Simulation summary

Ca₃PIBr₂ (P4/mmm, No. 123) by B1WC => theoretical bandgap energy 2.3 eV